{"formula": "KNaPb2Br6", "sg": "R3", "case": "neutral Na-on-Pb antisite (site 1 of 2), 30-atom cell", "xc": "PBEsol", "remark": "doubtful", "total spin magnetic moment of the cell [μ_B]": 0.453, "largest local magnetic moment (spin contribution) [μ_B]": 0.028}
{"formula": "CrSc₂H₆", "sg": "No. 225", "case": "neutral H-site vacancy (V_{H}), 36-atom cell", "xc": "rSCAN", "total spin magnetic moment of the cell [μ_B]": 1, "largest local magnetic moment (spin contribution) [μ_B]": 0.236}
{"formula": "CoAgRb₂Cl₆", "sg": "No. 225", "case": "Zn substituting for Co (Zn_{Co}), 1 in 4", "xc": "r2SCAN", "total spin magnetic moment of the cell [μ_B]": 5, "largest local magnetic moment (spin contribution) [μ_B]": 2.030}
{"formula": "fergusonite YNbO4", "sg": "C2/c", "case": "Mn substituting for Y, 1 in 4", "xc": "PBEsol+SOC", "total spin magnetic moment of the cell [μ_B]": 3.999, "largest local magnetic moment (spin contribution) [μ_B]": 3.565, "maximum absolute local orbital moment [μ_B]": 0.031}
{"formula": "SnTlBr₃", "sg": "No. 161", "case": "Mg substituting for Tl (Mg_{Tl}), 1 in 6", "xc": "PBEsol", "remark": "doubtful", "total spin magnetic moment of the cell [μ_B]": 0.333, "largest local magnetic moment (spin contribution) [μ_B]": 0.034}
{"formula": "W₂STe₃", "sg": "No. 164", "case": "Nb substituting for W (Nb_{W}) (next to 6 Te), 8.33% Nb", "xc": "rVV10", "remark": "doubtful", "total spin magnetic moment of the cell [μ_B]": 0.194, "largest local magnetic moment (spin contribution) [μ_B]": 0.040}
{"formula": "L12 Pt₃Ti", "case": "Fe substituting for Pt (Fe_{Pt}), 1 in 24", "xc": "HSE06", "remark": "doubtful", "total spin magnetic moment of the cell [μ_B]": 1.38}
{"formula": "CaV₂O₆ (calcium metavanadate)", "sg": "No. 12", "case": "W substituting for vanadium (W_{V}), 1 in 6", "xc": "GAM", "total spin magnetic moment of the cell [μ_B]": 0.999, "largest local magnetic moment (spin contribution) [μ_B]": 0.301}
{"formula": "Zr₉Si₁₅Ge₂C₂₂", "sg": "No. 143", "case": "close pair", "xc": "PBEsol", "remark": "doubtful", "total spin magnetic moment of the cell [μ_B]": 0.478, "largest local magnetic moment (spin contribution) [μ_B]": 0.040}
{"formula": "scheelite-type barium molybdate", "case": "Ga substituting for Mo (Ga_{Mo}), 25% Ga", "xc": "HSE06", "total spin magnetic moment of the cell [μ_B]": 3}
{"formula": "In₂AgPSe₂", "sg": "No. 119", "case": "Bi substituting for Se (Bi_{Se}), 1 in 10", "xc": "r²SCAN+D3(BJ)-ATM", "total spin magnetic moment of the cell [μ_B]": 1, "largest local magnetic moment (spin contribution) [μ_B]": 0.299}
{"formula": "NbLi₇O₆", "sg": "No. 146", "case": "neutral Li-site vacancy (V_{Li}) (site 2 of 3), 28-atom cell", "xc": "LDA", "total spin magnetic moment of the cell [μ_B]": 1, "largest local magnetic moment (spin contribution) [μ_B]": 0.428}
{"formula": "Mg₂Si (magnesium silicide)", "sg": "No. 225", "case": "Co substituting for Mg (Co_{Mg}), 1 in 16", "xc": "AM05+SOC", "remark": "doubtful: the moment doesn't fit the electron count, so bands are partly filled on this k-mesh", "total spin magnetic moment of the cell [μ_B]": 0.618, "largest local magnetic moment (spin contribution) [μ_B]": 0.562, "maximum absolute local orbital moment [μ_B]": 0.052}
{"formula": "ScCs₂Cl₅", "sg": "No. 123", "case": "Zr substituting for Sc (Zr_{Sc}), 1 in 4", "xc": "vdW-DF2", "total spin magnetic moment of the cell [μ_B]": 1, "largest local magnetic moment (spin contribution) [μ_B]": 0.607}
{"formula": "PdNaKS₂", "sg": "No. 36", "case": "neutral Pd-site vacancy (V_{Pd}), 50-atom cell", "xc": "PBEsol", "remark": "doubtful: the moment doesn't fit the electron count, so bands are partly filled on this k-mesh", "total spin magnetic moment of the cell [μ_B]": 1.878, "largest local magnetic moment (spin contribution) [μ_B]": 0.162}
{"formula": "Zn₈SeTe₇", "sg": "No. 156", "case": "neutral Zn-site vacancy (V_{Zn}) (site 3 of 8), 48-atom cell", "xc": "N12", "remark": "doubtful: the moment doesn't fit the electron count, so bands are partly filled on this k-mesh", "total spin magnetic moment of the cell [μ_B]": 1.105, "largest local magnetic moment (spin contribution) [μ_B]": 0.154}
{"formula": "AlIn₂Sc₃N₆", "sg": "No. 38", "case": "Pb substituting for In (Pb_{In}) (site 2 of 2), 25% Pb", "xc": "PBE0", "remark": "doubtful", "total spin magnetic moment of the cell [μ_B]": 0.000, "largest local magnetic moment (spin contribution) [μ_B]": 0.000}
{"formula": "SnCdK₂S₄", "sg": "No. 5", "case": "I substituting for S (I_{S}) (site 2 of 2), 25% I", "xc": "TPSS", "total spin magnetic moment of the cell [μ_B]": 0.987, "largest local magnetic moment (spin contribution) [μ_B]": 0.318}
{"formula": "monoclinic wolframite scandium niobate", "case": "Hf substituting for Sc (Hf_{Sc}), 1 in 4", "xc": "BLYP", "total spin magnetic moment of the cell [μ_B]": 0.983, "largest local magnetic moment (spin contribution) [μ_B]": 0.461}
{"formula": "chalcopyrite cadmium germanium arsenide", "sg": "No. 122", "case": "Mg substituting for Ge (Mg_{Ge}), 10% Mg", "xc": "PBEsol+D3(BJ)", "remark": "doubtful", "total spin magnetic moment of the cell [μ_B]": 0.000}
{"formula": "TlCaTeI", "sg": "No. 160", "case": "neutral Ca-site vacancy (V_{Ca}), 28-atom cell", "xc": "LDA", "remark": "doubtful: the moment doesn't fit the electron count, so bands are partly filled on this k-mesh", "total spin magnetic moment of the cell [μ_B]": 0.956, "largest local magnetic moment (spin contribution) [μ_B]": 0.089}
{"formula": "Cd2ZnS2Te", "sg": "Cm", "case": "neutral Zn vacancy, 36-atom cell", "xc": "PBEsol", "remark": "doubtful", "total spin magnetic moment of the cell [μ_B]": 0.195, "largest local magnetic moment (spin contribution) [μ_B]": 0.028}
{"formula": "PtBa₄O₆", "sg": "No. 167", "case": "Rh substituting for Pt (Rh_{Pt}), 1 in 4", "xc": "r²SCAN+rVV10", "total spin magnetic moment of the cell [μ_B]": 1, "largest local magnetic moment (spin contribution) [μ_B]": 0.505}
{"formula": "kyanite (Al₂SiO₅)", "sg": "No. 2", "case": "Bi substituting for Si (Bi_{Si}) (site 1 of 2), 1 in 4", "xc": "optB88-vdW", "total spin magnetic moment of the cell [μ_B]": 1, "largest local magnetic moment (spin contribution) [μ_B]": 0.217}
{"formula": "Ba2LuBiO6", "sg": "C2/m", "case": "Ge substituting for Bi, 1 in 4", "xc": "PBEsol+D3", "total spin magnetic moment of the cell [μ_B]": 0.999, "largest local magnetic moment (spin contribution) [μ_B]": 0.162}
{"formula": "Hf₂LaNaO₆", "sg": "No. 44", "case": "neutral F interstitial defect (Fᵢ), 30-atom cell", "xc": "r²SCAN+D3(BJ)", "total spin magnetic moment of the cell [μ_B]": 1, "largest local magnetic moment (spin contribution) [μ_B]": 0.505}
{"formula": "orthorhombic lanthanum scandate", "case": "P substituting for O (P_{O}) (4-fold site), 1 in 24", "xc": "r2SCAN", "total spin magnetic moment of the cell [μ_B]": 1, "largest local magnetic moment (spin contribution) [μ_B]": 0.449}
{"formula": "stannite CdCu₂SiTe₄", "case": "Cl substituting for Te (Cl_{Te}), 1 in 16", "xc": "r²SCAN+D3(BJ)", "total spin magnetic moment of the cell [μ_B]": 1, "largest local magnetic moment (spin contribution) [μ_B]": 0.298}
{"formula": "zincblende zinc selenide", "sg": "No. 216", "case": "Ni substituting for Zn (Ni_{Zn}), 12.5% Ni", "xc": "PBEsol", "remark": "doubtful: the moment doesn't fit the electron count, so bands are partly filled on this k-mesh", "total spin magnetic moment of the cell [μ_B]": 1.844, "largest local magnetic moment (spin contribution) [μ_B]": 1.084}
{"formula": "AuRbI₄O₁₂", "sg": "No. 5", "case": "Sn substituting for I (Sn_{I}) (site 1 of 2), 1 in 8", "xc": "HLE16", "total spin magnetic moment of the cell [μ_B]": 1, "largest local magnetic moment (spin contribution) [μ_B]": 0.237}
{"formula": "MnFrBr₃", "sg": "No. 194", "case": "neutral interstitial Mn (Mnᵢ), 30-atom cell", "xc": "r²SCAN+rVV10", "remark": "not the ground state", "total spin magnetic moment of the cell [μ_B]": 33, "largest local magnetic moment (spin contribution) [μ_B]": 4.541}
{"formula": "K₂TeBr₄I₂", "sg": "No. 12", "case": "neutral I-site vacancy (V_{I}), 36-atom cell", "xc": "r²SCAN+rVV10", "total spin magnetic moment of the cell [μ_B]": 1, "largest local magnetic moment (spin contribution) [μ_B]": 0.333}